Computed values

[DFT-r2SCAN] TiSi3C4 (Amm2), -1% biaxial strain in the (001) plane: theoretical bandgap energy = 1.73 eV
[DFT-HSE06] RuPtO4 (Cmmm), +2.4% biaxial strain in the (001) plane, other dimensions held (remark: doubtful: the run may have ended in a false, metastable or unconverged electronic or spin state): theoretical bandgap energy = 0.00 eV
[r2SCAN+rVV10] SrGa4 (I4/mmm): theoretical bandgap energy = 0.00 eV
[r2SCANh+SOC] Pb3Sn2S3Se2 (R3m): theoretical bandgap energy = 0.16 eV
[HSE06+D3] bismuth selenobromide (BiSeBr) (P63mc), +0.75% biaxial strain in the (0001) plane: theoretical bandgap energy = 1.94 eV; vs experimental value: unstrained BiSeBr (Pnma): optical gap = 1.54 eV (light polarised E perpendicular to c)
[DFT-HSE06] MoRe8 (I4/mmm): theoretical bandgap energy = 0.00 eV
[DFT-HSE06] V4CN (P-3m1): theoretical bandgap energy = 0.00 eV
[optB86b-vdW] ScZn2 (P-3m1): theoretical bandgap energy = 0.00 eV